Simulation summary

Compound	Symmetry	Case	Method	Remark	Result
Al5Ir4Nb	P4/mmm, #123	(110)-oriented surface, d_slab = 4.2 Å	r²SCAN+SOC	-	work function 4.81 eV
TiSi2NbC4	P3m1, #156	neutral carbon vacancy (next to 1 Si and 3 Ti), 32-atom supercell, elemental reference states	r²SCAN+rVV10	-	formation energy 1.37 eV
Ge8Ru2AsP7	P1	middle pair	r²SCAN	doubtful: the reference from which the result counts may be unsound	interaction energy of the pair (negative for attraction) 0.028 eV
V2ZrCaO8	I-4m2, #119	titanium at the vanadium position (site 1 of 2), 1/6 substitution	PBEsol	doubtful: the moment doesn't fit the electron count, so bands are partly filled on this k-mesh	calculated widest gap near the Fermi level 2.588 eV; calculated gap between filled and empty levels 0.000 eV